H scission step SiH₂OC(CH₃)(CHC(CH₃)(O))* → SiHOC(CH₃)(CHC(CH₃)(O))* + H* on the (0001) facet of Co by rev-vdW-DF2 (remark: the barrier may be far too high, as the path may not begin at the reactant's lowest pose) => net QTAIM charge on the adsorbate in the transition state -0.61 e